Relaxed structures from a DFT study of N on O's site at the threading edge (a-type) dislocation in ZnO (P63mc)

They can include metastable forms and reference structures, such as a clean host or a free molecule. Learned potentials proposed many of the starting structures, and made any amorphous part.

The defect in the perfect supercell (NO335Zn336, charge +1, net moment 1.8 μB), relaxed in r2SCAN:
672
Lattice="17.7938 -19.6126 0 21.0291 19.6126 0 0 0 10.4225" pbc="T T T"
Zn 22.671 -14.936 0
Zn 1.616 -0.927 0.007
Zn 4.857 -0.935 -0.001
Zn 37.208 -0.928 0.005
Zn 3.242 1.866 0
Zn 21.03 15.881 -0.001
Zn 17.794 -17.714 0.053
O 16.177 -14.951 1.944
O 17.795 -17.763 2.019
O 19.425 -14.944 1.967
O 22.653 -14.941 1.976
O 11.324 -12.141 1.963
O 14.56 -12.147 1.96
O 17.797 -12.147 1.959
O 21.032 -12.143 1.968
O 24.266 -12.14 1.97
O 9.706 -9.339 1.963
O 12.944 -9.343 1.962
O 16.178 -9.345 1.964
O 19.411 -9.344 1.966
O 22.646 -9.341 1.966
O 25.882 -9.339 1.966
O 8.089 -6.536 1.965
O 11.325 -6.539 1.963
O 14.56 -6.54 1.963
O 17.794 -6.541 1.963
O 21.028 -6.54 1.964
O 24.263 -6.539 1.965
O 27.5 -6.537 1.965
O 30.736 -6.536 1.966
O 6.471 -3.734 1.97
O 9.707 -3.736 1.966
O 12.942 -3.737 1.963
O 16.177 -3.737 1.962
O 19.411 -3.737 1.962
O 22.646 -3.737 1.963
O 25.881 -3.736 1.964
O 29.118 -3.735 1.966
O 32.353 -3.734 1.969
O 1.62 -0.93 1.984
O 4.854 -0.932 1.977
O 8.089 -0.933 1.97
O 11.325 -0.933 1.965
O 14.559 -0.934 1.963
O 17.794 -0.934 1.962
O 21.029 -0.934 1.962
O 24.264 -0.934 1.963
O 27.5 -0.934 1.964
O 30.735 -0.933 1.967
O 33.971 -0.933 1.974
O 37.206 -0.931 1.982
O 3.237 1.868 1.979
O 6.472 1.87 1.973
O 9.707 1.869 1.968
O 12.942 1.869 1.965
O 16.177 1.869 1.963
O 19.412 1.869 1.962
O 22.647 1.869 1.962
O 25.882 1.869 1.963
O 29.117 1.869 1.965
O 32.353 1.869 1.968
O 35.59 1.865 1.971
O 8.091 4.672 1.97
O 11.325 4.672 1.966
O 14.56 4.672 1.964
O 17.794 4.672 1.963
O 21.029 4.672 1.963
O 24.264 4.672 1.963
O 27.499 4.671 1.963
O 30.734 4.671 1.964
O 33.97 4.67 1.965
O 9.707 7.473 1.967
O 12.942 7.474 1.965
O 16.177 7.475 1.964
O 19.412 7.475 1.964
O 22.647 7.475 1.964
O 25.882 7.474 1.963
O 29.117 7.473 1.963
O 11.324 10.275 1.966
O 14.56 10.277 1.966
O 17.795 10.277 1.966
O 21.03 10.278 1.966
O 24.264 10.277 1.965
O 27.5 10.276 1.964
O 16.178 13.079 1.968
O 19.413 13.081 1.969
O 22.647 13.081 1.969
O 25.882 13.079 1.967
O 17.795 15.881 1.972
O 21.03 15.884 1.977
O 24.265 15.882 1.973
Zn 14.553 -15.881 2.59
Zn 17.801 -15.876 2.591
Zn 21.042 -15.879 2.605
Zn 12.938 -13.073 2.593
Zn 16.179 -13.078 2.581
Zn 19.415 -13.074 2.592
Zn 22.652 -13.072 2.601
Zn 11.322 -10.271 2.591
Zn 14.559 -10.275 2.591
Zn 17.794 -10.277 2.593
Zn 21.03 -10.272 2.596
Zn 24.266 -10.27 2.595
Zn 27.502 -10.271 2.594
Zn 9.706 -7.47 2.591
Zn 12.942 -7.472 2.59
Zn 16.177 -7.473 2.59
Zn 19.411 -7.473 2.592
Zn 22.646 -7.471 2.592
Zn 25.882 -7.469 2.593
Zn 29.118 -7.47 2.593
Zn 4.854 -4.668 2.598
Zn 8.09 -4.669 2.594
Zn 11.325 -4.67 2.591
Zn 14.56 -4.671 2.59
Zn 17.794 -4.67 2.59
Zn 21.028 -4.67 2.59
Zn 24.264 -4.669 2.591
Zn 27.499 -4.668 2.592
Zn 30.735 -4.669 2.594
Zn 3.239 -1.868 2.607
Zn 6.474 -1.868 2.599
Zn 9.709 -1.868 2.594
Zn 12.943 -1.868 2.591
Zn 16.177 -1.868 2.59
Zn 19.411 -1.868 2.589
Zn 22.646 -1.868 2.59
Zn 25.881 -1.867 2.591
Zn 29.116 -1.867 2.593
Zn 32.35 -1.868 2.597
Zn 35.586 -1.868 2.605
Zn 1.631 0.929 2.628
Zn 4.859 0.934 2.606
Zn 8.093 0.933 2.598
Zn 11.327 0.934 2.593
Zn 14.561 0.934 2.591
Zn 17.795 0.934 2.589
Zn 21.029 0.934 2.589
Zn 24.263 0.934 2.59
Zn 27.498 0.934 2.591
Zn 30.732 0.934 2.594
Zn 33.966 0.934 2.6
Zn 37.195 0.928 2.625
Zn 6.48 3.735 2.602
Zn 9.712 3.736 2.596
Zn 12.944 3.737 2.592
Zn 16.178 3.737 2.59
Zn 19.412 3.737 2.59
Zn 22.646 3.737 2.589
Zn 25.88 3.737 2.59
Zn 29.114 3.737 2.592
Zn 32.347 3.736 2.594
Zn 8.093 6.54 2.597
Zn 11.327 6.54 2.594
Zn 14.561 6.539 2.592
Zn 17.795 6.539 2.591
Zn 21.029 6.539 2.59
Zn 24.263 6.539 2.59
Zn 27.498 6.54 2.591
Zn 30.732 6.54 2.591
Zn 12.943 9.342 2.593
Zn 16.178 9.342 2.592
Zn 19.412 9.342 2.592
Zn 22.647 9.342 2.592
Zn 25.881 9.342 2.591
Zn 29.116 9.342 2.591
Zn 14.56 12.143 2.594
Zn 17.795 12.144 2.595
Zn 21.03 12.143 2.595
Zn 24.265 12.143 2.595
Zn 27.499 12.143 2.593
Zn 16.177 14.945 2.597
Zn 19.412 14.945 2.6
Zn 22.648 14.945 2.601
Zn 21.03 17.747 2.611
O 14.554 -15.878 4.564
O 17.794 -15.868 4.566
O 21.034 -15.877 4.581
O 12.941 -13.074 4.57
O 16.177 -13.071 4.557
O 19.412 -13.072 4.569
O 22.647 -13.074 4.579
O 11.323 -10.272 4.569
O 14.559 -10.275 4.569
O 17.794 -10.278 4.572
O 21.029 -10.275 4.574
O 24.264 -10.272 4.574
O 27.5 -10.272 4.572
O 9.706 -7.47 4.57
O 12.942 -7.472 4.568
O 16.177 -7.474 4.569
O 19.411 -7.474 4.57
O 22.646 -7.473 4.571
O 25.882 -7.47 4.571
O 29.118 -7.469 4.571
O 4.852 -4.664 4.576
O 8.088 -4.667 4.572
O 11.324 -4.669 4.57
O 14.559 -4.671 4.568
O 17.794 -4.671 4.568
O 21.029 -4.671 4.569
O 24.264 -4.67 4.569
O 27.499 -4.669 4.571
O 30.736 -4.667 4.573
O 3.232 -1.86 4.586
O 6.47 -1.865 4.578
O 9.707 -1.867 4.572
O 12.942 -1.868 4.569
O 16.177 -1.868 4.568
O 19.412 -1.868 4.568
O 22.646 -1.868 4.568
O 25.881 -1.868 4.569
O 29.117 -1.867 4.571
O 32.354 -1.865 4.576
O 35.592 -1.861 4.584
O 1.617 0.943 4.605
O 4.853 0.938 4.584
O 8.089 0.935 4.576
O 11.325 0.935 4.572
O 14.56 0.935 4.569
O 17.794 0.935 4.568
O 21.029 0.934 4.568
O 24.264 0.934 4.568
O 27.499 0.934 4.569
O 30.734 0.935 4.572
O 33.971 0.937 4.578
O 37.208 0.942 4.602
O 6.473 3.737 4.58
O 9.708 3.737 4.574
O 12.942 3.737 4.571
O 16.177 3.737 4.569
O 19.412 3.737 4.568
O 22.646 3.737 4.568
O 25.881 3.737 4.569
O 29.116 3.736 4.57
O 32.35 3.736 4.571
O 8.089 6.539 4.575
O 11.325 6.54 4.572
O 14.56 6.54 4.57
O 17.795 6.54 4.569
O 21.029 6.54 4.569
O 24.264 6.54 4.569
O 27.499 6.539 4.569
O 30.734 6.539 4.569
O 12.942 9.342 4.571
O 16.177 9.343 4.571
O 19.412 9.343 4.571
O 22.647 9.343 4.571
O 25.882 9.342 4.57
O 29.117 9.341 4.569
O 14.56 12.145 4.572
O 17.795 12.146 4.573
O 21.03 12.146 4.574
O 24.264 12.146 4.573
O 27.499 12.145 4.571
O 16.179 14.948 4.576
O 19.413 14.949 4.579
O 22.647 14.949 4.579
O 21.03 17.753 4.589
Zn 17.794 -17.727 5.215
Zn 16.17 -14.938 5.18
Zn 19.414 -14.94 5.193
Zn 22.653 -14.94 5.205
Zn 11.32 -12.138 5.196
Zn 14.558 -12.14 5.195
Zn 17.793 -12.143 5.2
Zn 21.03 -12.139 5.203
Zn 24.268 -12.138 5.202
Zn 9.705 -9.337 5.196
Zn 12.94 -9.338 5.196
Zn 16.176 -9.339 5.196
Zn 19.411 -9.339 5.199
Zn 22.647 -9.337 5.2
Zn 25.884 -9.337 5.199
Zn 8.088 -6.536 5.198
Zn 11.324 -6.537 5.196
Zn 14.559 -6.537 5.196
Zn 17.794 -6.537 5.196
Zn 21.028 -6.537 5.197
Zn 24.264 -6.536 5.197
Zn 27.5 -6.536 5.198
Zn 30.735 -6.536 5.199
Zn 6.472 -3.735 5.202
Zn 9.708 -3.735 5.199
Zn 12.943 -3.735 5.196
Zn 16.177 -3.735 5.195
Zn 19.411 -3.735 5.195
Zn 22.646 -3.735 5.196
Zn 25.881 -3.735 5.197
Zn 29.116 -3.735 5.198
Zn 32.352 -3.735 5.202
Zn 1.618 -0.93 5.222
Zn 4.856 -0.933 5.209
Zn 8.091 -0.934 5.203
Zn 11.326 -0.934 5.198
Zn 14.56 -0.933 5.196
Zn 17.794 -0.933 5.195
Zn 21.029 -0.933 5.195
Zn 24.263 -0.933 5.195
Zn 27.498 -0.933 5.197
Zn 30.733 -0.934 5.2
Zn 33.968 -0.933 5.206
Zn 37.206 -0.931 5.22
Zn 3.242 1.871 5.221
Zn 6.476 1.868 5.207
Zn 9.71 1.868 5.201
Zn 12.944 1.869 5.197
Zn 16.178 1.869 5.196
Zn 19.412 1.869 5.195
Zn 22.646 1.869 5.195
Zn 25.88 1.869 5.196
Zn 29.114 1.869 5.197
Zn 32.348 1.868 5.201
Zn 35.582 1.871 5.213
Zn 8.094 4.672 5.203
Zn 11.328 4.671 5.199
Zn 14.561 4.672 5.197
Zn 17.795 4.672 5.196
Zn 21.029 4.672 5.195
Zn 24.263 4.672 5.195
Zn 27.496 4.672 5.196
Zn 30.73 4.672 5.197
Zn 33.964 4.672 5.195
Zn 9.709 7.474 5.2
Zn 12.944 7.474 5.198
Zn 16.178 7.474 5.197
Zn 19.412 7.474 5.197
Zn 22.646 7.474 5.196
Zn 25.881 7.474 5.196
Zn 29.115 7.474 5.196
Zn 11.325 10.276 5.199
Zn 14.56 10.276 5.198
Zn 17.795 10.276 5.199
Zn 21.03 10.276 5.199
Zn 24.264 10.276 5.198
Zn 27.499 10.276 5.197
Zn 16.177 13.078 5.201
Zn 19.412 13.078 5.202
Zn 22.647 13.078 5.202
Zn 25.882 13.078 5.2
Zn 17.794 15.88 5.207
Zn 21.03 15.88 5.208
Zn 24.265 15.88 5.208
O 16.158 -14.932 7.148
O 17.792 -17.698 7.202
O 19.414 -14.939 7.166
O 22.649 -14.94 7.184
O 11.32 -12.139 7.175
O 14.557 -12.14 7.175
O 17.794 -12.149 7.182
O 21.029 -12.143 7.183
O 24.266 -12.14 7.181
O 9.705 -9.337 7.175
O 12.941 -9.34 7.175
O 16.178 -9.343 7.176
O 19.411 -9.343 7.178
O 22.646 -9.341 7.179
O 25.883 -9.338 7.178
O 8.088 -6.535 7.177
O 11.324 -6.537 7.175
O 14.56 -6.539 7.174
O 17.794 -6.54 7.175
O 21.028 -6.54 7.176
O 24.264 -6.539 7.176
O 27.5 -6.537 7.177
O 30.736 -6.535 7.178
O 6.47 -3.732 7.181
O 9.706 -3.735 7.177
O 12.942 -3.736 7.175
O 16.177 -3.736 7.174
O 19.411 -3.737 7.174
O 22.646 -3.737 7.175
O 25.881 -3.736 7.175
O 29.118 -3.735 7.177
O 32.354 -3.733 7.18
O 1.613 -0.913 7.202
O 4.851 -0.929 7.188
O 8.088 -0.932 7.181
O 11.324 -0.933 7.177
O 14.559 -0.933 7.174
O 17.794 -0.934 7.173
O 21.029 -0.934 7.173
O 24.264 -0.934 7.174
O 27.499 -0.934 7.176
O 30.736 -0.933 7.178
O 33.972 -0.931 7.184
O 37.211 -0.915 7.199
O 3.232 1.873 7.2
O 6.47 1.87 7.186
O 9.706 1.869 7.18
O 12.942 1.869 7.176
O 16.177 1.869 7.174
O 19.412 1.869 7.173
O 22.647 1.869 7.173
O 25.881 1.869 7.174
O 29.117 1.869 7.176
O 32.352 1.869 7.18
O 35.59 1.871 7.192
O 8.09 4.672 7.182
O 11.325 4.672 7.178
O 14.56 4.672 7.176
O 17.794 4.672 7.174
O 21.029 4.672 7.174
O 24.264 4.672 7.174
O 27.498 4.672 7.175
O 30.731 4.672 7.176
O 33.963 4.672 7.174
O 9.707 7.474 7.179
O 12.942 7.474 7.177
O 16.177 7.475 7.176
O 19.412 7.475 7.175
O 22.646 7.475 7.175
O 25.881 7.475 7.175
O 29.115 7.474 7.175
O 11.324 10.275 7.177
O 14.56 10.277 7.177
O 17.795 10.278 7.177
O 21.029 10.278 7.177
O 24.264 10.278 7.177
O 27.498 10.277 7.176
O 16.178 13.081 7.179
O 19.413 13.082 7.181
O 22.647 13.082 7.181
O 25.881 13.082 7.179
O 17.797 15.887 7.186
O 21.03 15.887 7.187
O 24.262 15.888 7.187
Zn 14.55 -15.87 7.795
Zn 21.031 -15.868 7.808
Zn 17.776 -15.823 7.836
Zn 12.935 -13.071 7.799
Zn 16.169 -13.073 7.799
Zn 19.416 -13.076 7.809
Zn 22.653 -13.071 7.808
Zn 11.321 -10.269 7.801
Zn 14.557 -10.27 7.801
Zn 17.794 -10.274 7.802
Zn 21.03 -10.271 7.805
Zn 24.267 -10.27 7.806
Zn 27.502 -10.271 7.805
Zn 9.705 -7.469 7.802
Zn 12.941 -7.47 7.802
Zn 16.177 -7.471 7.802
Zn 19.411 -7.472 7.803
Zn 22.647 -7.47 7.804
Zn 25.883 -7.469 7.804
Zn 29.119 -7.469 7.804
Zn 4.852 -4.665 7.808
Zn 8.088 -4.668 7.805
Zn 11.324 -4.669 7.803
Zn 14.56 -4.67 7.801
Zn 17.794 -4.67 7.801
Zn 21.028 -4.67 7.801
Zn 24.264 -4.669 7.802
Zn 27.499 -4.668 7.803
Zn 30.735 -4.668 7.805
Zn 3.233 -1.859 7.816
Zn 6.472 -1.866 7.81
Zn 9.708 -1.868 7.805
Zn 12.943 -1.868 7.802
Zn 16.177 -1.868 7.801
Zn 19.411 -1.868 7.8
Zn 22.646 -1.868 7.801
Zn 25.881 -1.867 7.802
Zn 29.116 -1.867 7.804
Zn 32.352 -1.867 7.807
Zn 35.59 -1.861 7.814
Zn 4.856 0.936 7.816
Zn 8.092 0.934 7.809
Zn 11.326 0.934 7.804
Zn 14.56 0.934 7.802
Zn 17.794 0.935 7.801
Zn 21.029 0.935 7.8
Zn 24.263 0.934 7.801
Zn 27.497 0.934 7.802
Zn 30.731 0.934 7.805
Zn 33.967 0.935 7.809
Zn 37.214 0.95 7.824
Zn 1.607 0.952 7.827
Zn 6.476 3.737 7.81
Zn 9.711 3.737 7.806
Zn 12.944 3.737 7.803
Zn 16.178 3.737 7.802
Zn 19.412 3.737 7.801
Zn 22.646 3.737 7.801
Zn 25.879 3.737 7.801
Zn 29.112 3.736 7.802
Zn 32.344 3.737 7.802
Zn 8.093 6.54 7.807
Zn 11.327 6.54 7.805
Zn 14.561 6.54 7.803
Zn 17.795 6.539 7.802
Zn 21.029 6.539 7.802
Zn 24.263 6.54 7.802
Zn 27.497 6.54 7.802
Zn 30.73 6.54 7.802
Zn 12.944 9.342 7.804
Zn 16.178 9.342 7.804
Zn 19.412 9.342 7.803
Zn 22.647 9.342 7.803
Zn 25.881 9.342 7.803
Zn 29.115 9.343 7.802
Zn 14.561 12.144 7.805
Zn 17.795 12.144 7.806
Zn 21.03 12.144 7.807
Zn 24.264 12.144 7.806
Zn 27.498 12.145 7.804
Zn 16.179 14.947 7.808
Zn 19.413 14.946 7.811
Zn 22.647 14.947 7.812
Zn 21.03 17.748 7.821
O 14.529 -15.88 9.78
N 17.802 -15.877 9.791
O 21.06 -15.876 9.791
O 12.939 -13.075 9.779
O 16.173 -13.104 9.785
O 19.419 -13.103 9.793
O 22.65 -13.074 9.788
O 11.325 -10.272 9.78
O 14.563 -10.283 9.78
O 17.794 -10.293 9.782
O 21.025 -10.284 9.785
O 24.263 -10.273 9.785
O 27.499 -10.272 9.784
O 9.707 -7.47 9.781
O 12.944 -7.475 9.78
O 16.178 -7.479 9.78
O 19.41 -7.48 9.782
O 22.644 -7.476 9.782
O 25.881 -7.471 9.782
O 29.117 -7.47 9.783
O 4.85 -4.662 9.787
O 8.088 -4.667 9.784
O 11.325 -4.671 9.781
O 14.56 -4.673 9.78
O 17.794 -4.673 9.78
O 21.028 -4.673 9.78
O 24.263 -4.671 9.781
O 27.499 -4.669 9.782
O 30.736 -4.668 9.784
O 3.23 -1.855 9.796
O 6.47 -1.865 9.789
O 9.707 -1.867 9.784
O 12.942 -1.869 9.781
O 16.177 -1.869 9.779
O 19.411 -1.869 9.779
O 22.646 -1.869 9.779
O 25.881 -1.868 9.78
O 29.117 -1.867 9.782
O 32.353 -1.866 9.786
O 35.594 -1.856 9.794
O 4.852 0.936 9.795
O 8.089 0.934 9.787
O 11.325 0.934 9.783
O 14.56 0.934 9.78
O 17.794 0.934 9.779
O 21.029 0.934 9.779
O 24.264 0.934 9.779
O 27.498 0.934 9.781
O 30.734 0.934 9.783
O 33.97 0.934 9.789
O 1.601 0.953 9.811
O 37.222 0.95 9.808
O 6.48 3.735 9.789
O 9.71 3.736 9.785
O 12.943 3.737 9.782
O 16.177 3.737 9.78
O 19.412 3.737 9.779
O 22.646 3.737 9.779
O 25.88 3.736 9.78
O 29.113 3.735 9.781
O 32.344 3.734 9.782
O 8.089 6.538 9.786
O 11.325 6.539 9.783
O 14.56 6.54 9.782
O 17.795 6.54 9.781
O 21.029 6.54 9.78
O 24.264 6.54 9.78
O 27.499 6.539 9.78
O 30.734 6.538 9.781
O 12.942 9.342 9.783
O 16.177 9.343 9.782
O 19.412 9.343 9.782
O 22.647 9.343 9.782
O 25.882 9.343 9.781
O 29.117 9.342 9.781
O 14.561 12.146 9.784
O 17.796 12.147 9.785
O 21.03 12.147 9.785
O 24.264 12.146 9.784
O 27.499 12.145 9.783
O 16.18 14.95 9.787
O 19.413 14.951 9.79
O 22.646 14.951 9.79
O 21.03 17.755 9.8
Zn 16.153 -14.98 10.387
Zn 19.427 -14.985 10.406
Zn 17.796 -12.159 10.404
Zn 11.318 -12.137 10.408
Zn 14.555 -12.146 10.407
Zn 21.033 -12.146 10.415
Zn 24.27 -12.137 10.414
Zn 9.705 -9.337 10.408
Zn 12.944 -9.341 10.407
Zn 16.18 -9.344 10.408
Zn 19.407 -9.344 10.41
Zn 22.644 -9.341 10.411
Zn 25.883 -9.337 10.411
Zn 8.089 -6.536 10.409
Zn 11.326 -6.538 10.408
Zn 14.561 -6.539 10.407
Zn 17.794 -6.539 10.408
Zn 21.026 -6.539 10.408
Zn 24.262 -6.538 10.409
Zn 27.499 -6.536 10.409
Zn 30.735 -6.536 10.41
Zn 6.473 -3.735 10.414
Zn 9.708 -3.736 10.41
Zn 12.943 -3.736 10.407
Zn 16.177 -3.736 10.407
Zn 19.411 -3.736 10.407
Zn 22.645 -3.736 10.407
Zn 25.88 -3.736 10.408
Zn 29.116 -3.736 10.41
Zn 32.352 -3.735 10.413
Zn 8.092 -0.935 10.414
Zn 11.326 -0.934 10.409
Zn 14.56 -0.934 10.407
Zn 17.794 -0.933 10.406
Zn 21.028 -0.933 10.406
Zn 24.262 -0.934 10.407
Zn 27.497 -0.934 10.408
Zn 30.732 -0.935 10.411
Zn 33.967 -0.936 10.418
Zn 6.476 1.867 10.418
Zn 9.71 1.868 10.412
Zn 12.944 1.868 10.409
Zn 16.178 1.869 10.407
Zn 19.412 1.869 10.406
Zn 22.646 1.869 10.406
Zn 25.88 1.869 10.407
Zn 29.113 1.868 10.409
Zn 32.347 1.866 10.412
Zn 35.582 1.862 10.416
Zn 8.099 4.671 10.415
Zn 11.329 4.671 10.411
Zn 14.562 4.672 10.408
Zn 17.795 4.672 10.407
Zn 21.029 4.672 10.407
Zn 24.262 4.672 10.407
Zn 27.495 4.672 10.408
Zn 30.725 4.672 10.409
Zn 33.946 4.676 10.412
Zn 9.71 7.474 10.412
Zn 12.944 7.474 10.409
Zn 16.178 7.474 10.408
Zn 19.412 7.474 10.408
Zn 22.646 7.475 10.408
Zn 25.88 7.474 10.407
Zn 29.114 7.475 10.408
Zn 11.325 10.275 10.41
Zn 14.56 10.277 10.41
Zn 17.795 10.277 10.41
Zn 21.03 10.277 10.41
Zn 24.264 10.277 10.409
Zn 27.499 10.277 10.408
Zn 16.178 13.079 10.412
Zn 19.413 13.079 10.413
Zn 22.647 13.079 10.414
Zn 25.882 13.08 10.411
Zn 17.796 15.883 10.417
Zn 24.264 15.883 10.417
